Calculated properties

the activated complex through which WH(O)Cl₃ and SiH₄ exchange ligands in the gas phase to form WH₂(O)Cl₂ and SiH₃Cl (along the singlet reaction coordinate) was studied in ωB97X-V, where its length of the W-Cl bond being cleaved equals 2.57 Å, its MBO of the breaking W–Cl bond equals 0.53, its length of the Si-H bond being cleaved equals 1.70 Å, its MBO of the breaking Si–H bond equals 0.40, its length of the developing tungsten–hydrogen bond equals 1.79 Å and its Mayer bond order of the incipient W···H bond equals 0.49.